According to r2SCAN+rVV10, the P6_3/mmc Hf2S (0001)/Fm-3m SrTe (100) interface, lattice match 2 (remark: this method failed a lab check: work of separation) has a work of separation of 1.13 J/m2. At the r2SCAN+rVV10 level, the Fm-3m SrF2 (111)/P6_3/mmc GaS (0001) interface shows a work of separation of 0.219 J/m2, a shortest interatomic distance across the interface of 3.03 Å and a dipole-induced potential shift at the interface of -0.0455 eV. According to r2SCAN+rVV10, the P4_2/mnm TaO2 (110)/F-43m BAs (111)B interface, lattice match 2 has a shortest interatomic distance across the interface of 2.14 Å and a dipole-induced potential shift at the interface of -0.678 eV. According to r2SCAN+rVV10 with HSE06 band edges, the P4/nmm LiOH (001)/P2_13 ZrOS (100) heterojunction has a valence band offset of LiOH with respect to ZrOS of -3.07 eV and a conduction band offset of LiOH with respect to ZrOS of -0.363 eV. At the r2SCAN+rVV10 level, the P-4m2 InGaP2 (112) [zincblende (110)]/F-43m ErNiSb (110) interface shows a work of separation of 1.53 J/m2, a shortest interatomic distance across the interface of 2.21 Å and a dipole-induced potential shift at the interface of 1.02 eV. At the r2SCAN level, the PbHg3CdZn4Sn3O16 (1 0 0) surface [P2] shows a surface energy γ of 0.7 J/m2. At the r2SCAN level, Ca2Pb2ZrTi3O12 [P4] shows a heat of formation of -3.0 eV/atom. At the r2SCAN+rVV10 level, the Fm-3m MgS (100)/R-3m Sr3P2O8 (01-12) interface shows a work of separation of 0.831 J/m2, a shortest interatomic distance across the interface of 2.07 Å and a dipole-induced potential shift at the interface of 1.69 eV. According to r2SCAN+rVV10 with HSE06 band edges, monolayer PtSe2 on Ta2Se (remark: this method failed a lab check: a barrier's change between two contacts, against spectra) has an electron Schottky barrier of 0.407 eV and a hole Schottky barrier of 1.33 eV. According to r2SCAN+rVV10, the P-3m1 Ti2O (0001)/Fd-3m C (111) interface has a shortest interatomic distance across the interface of 2.08 Å. According to r2SCAN+rVV10 with HSE06 band edges, P63/mmc Ti(0001) on Fm-3m YN(100) (remark: this method failed a lab check: a barrier's change between two metals on one substrate) has an electron Schottky barrier of -0.253 eV and a hole Schottky barrier of 1.32 eV. According to r2SCAN+rVV10 with HSE06 band edges, the Nb2CS2/monolayer PbI2 contact (remark: this method failed a lab check: a barrier's change between two contacts, against spectra) has an electron Schottky barrier of 1.57 eV and a hole Schottky barrier of 1.02 eV.